[r2SCAN] monoclinic La5Bi2O12 (1 1 0) surface (space group #12), top layer a half layer of LaO2, then 2 O: tensile surface stress averaged over directions = 0.4 N/m
[r2SCAN] HoCu4In (space group F-43m), (110) surface, ending in half a plane of Cu over HoCu2In: tensile surface stress averaged over directions = 1.4 N/m